{"compound": "the gas-phase dissociative electron attachment e⁻ + WOCl2 → WCl2 + O⁻", "method": "r2SCAN-D4//ωB97X-D3(BJ)", "remark": "not checked against measurements; a ground state's spin is unsure", "thermochemical threshold at 0 K [eV]": 6.34}
{"compound": "the gas-phase dissociative ionization e⁻ + OsMe2 → OsMe + CH3⁺ + 2 e⁻", "method": "ωB97M-V//ωB97X-D3(BJ)", "remark": "not checked against measurements", "thermochemical threshold at 0 K [eV]": 12.42}
{"compound": "gas-phase dissociative electron attachment e⁻ + RhCp(PMe3) → RhCp⁻ + PMe3", "method": "ωB97M-V//ωB97X-D3(BJ)", "remark": "not checked against measurements; a ground state's spin is unsure", "thermochemical threshold at 0 K [eV]": 1.32}
{"compound": "TiBr₂⁺ formation from gas-phase TiOBr₂ (e⁻ + TiOBr₂ → TiBr₂⁺ + O + 2e⁻)", "method": "PBE0-D3(BJ)//ωB97X-D3(BJ)", "remark": "not checked against measurements", "thermochemical threshold at 0 K [eV]": 14.24}
{"compound": "reaction InBrI(g) + e⁻ → InBr(g) + I⁻(g)", "method": "r2SCAN-D4//ωB97X-D3(BJ)", "remark": "not checked against measurements", "thermochemical threshold at 0 K [eV]": -1.91}
{"compound": "the gas-phase dissociative ionization e⁻ + SiF(OMe) → SiF + OCH3⁺ (rearranged) + 2 e⁻", "method": "PBE0-D3(BJ)//ωB97X-D3(BJ)", "remark": "not checked against measurements", "thermochemical threshold at 0 K [eV]": 12.10}
{"compound": "gas-phase ion-pair formation e⁻ + SiF3(OtBu) → SiF3⁻ + OtBu⁺ (rearranged) + e⁻", "method": "r2SCAN-D4//ωB97X-D3(BJ)", "remark": "not checked against measurements", "thermochemical threshold at 0 K [eV]": 8.96}
{"compound": "reaction SiH₃(CF₃)(g) + e⁻ → SiH₃⁺(g) + CF₃(g) + 2e⁻", "method": "CCSD(T)//ωB97X-D3(BJ)", "remark": "not checked against measurements", "thermochemical threshold at 0 K [eV]": 11.74}
{"compound": "SCl⁺ formation from gas-phase SCl₂ (e⁻ + SCl₂ → SCl⁺ + Cl + 2e⁻)", "method": "r2SCAN-D4//ωB97X-D3(BJ)", "remark": "not checked against measurements", "thermochemical threshold at 0 K [eV]": 12.04}
{"compound": "reaction B(SiCl₃)Cl₂(g) + e⁻ → B(SiCl₃)Cl(g) + Cl⁻(g)", "method": "CCSD(T)//ωB97X-D3(BJ)", "remark": "not checked against measurements", "thermochemical threshold at 0 K [eV]": 1.52}
{"compound": "reaction ZrOI₂(g) + e⁻ → ZrI₂(g) + O⁻(g)", "method": "r2SCAN-D4//ωB97X-D3(BJ)", "remark": "not checked against measurements", "thermochemical threshold at 0 K [eV]": 6.12}
{"compound": "gas-phase dissociative attachment (e + Si₂H₃ → SiH⁻ + SiH₂)", "system": "parent molecule: disilenyl radical", "method": "r2SCAN-D4//ωB97X-D3(BJ)", "remark": "not checked against measurements", "thermochemical threshold at 0 K [eV]": 1.33}
{"compound": "the gas-phase ion-pair formation e⁻ + InMe2(OSiMe3) → InMe(OSiMe3)⁺ + CH3⁻ + e⁻", "method": "B2GP-PLYP-D3(BJ)//ωB97X-D3(BJ)", "remark": "not checked against measurements", "thermochemical threshold at 0 K [eV]": 9.02}
{"compound": "process Ga(GeH₃)Cl₂(g) + e⁻ → Ga(GeH₃)Cl(g) + Cl⁺(g) + 2e⁻", "method": "B2GP-PLYP-D3(BJ)//ωB97X-D3(BJ)", "remark": "not checked against measurements", "thermochemical threshold at 0 K [eV]": 17.11}
{"compound": "gas-phase OH⁺ formation via e⁻ + SiH(OH)₃ → SiH(OH)₂ + OH⁺ + 2e⁻", "method": "B2GP-PLYP-D3(BJ)//ωB97X-D3(BJ)", "remark": "not checked against measurements", "thermochemical threshold at 0 K [eV]": 18.67}
{"compound": "the gas-phase dissociative electron attachment e⁻ + AlFBr2 → AlFBr + Br⁻", "method": "r2SCAN-D4//ωB97X-D3(BJ)", "remark": "not checked against measurements", "thermochemical threshold at 0 K [eV]": 0.85}